formula & symmetry & theory & mean distance between the nitrogen site and the 4 closest atoms [Å] \\
\hline
Al2GaInN3As & Cm & DFT (r2SCAN) & 2.030 \\
Be2Si2N3Sb & C2 & DFT (r2SCAN) & 1.888 \\
Ga5N4Sb & Cm & DFT (r2SCAN) & 2.004 \\
Ga3N2Sb & Cm & DFT (r2SCAN) & 2.033 \\
In2AlGaNAs3 & Cm & hybrid DFT (HSE06) & 2.090 \\
Al4SbN3 & P21 & hybrid DFT (HSE06) & 1.919 \\
Hg2Ge2N3As & C2 & DFT (r2SCAN) & 2.189 \\
Al3InN4 & Pm & DFT (PBEsol) & 1.966 \\
Ga5NSb4 & Cm & DFT (r2SCAN) & 2.114 \\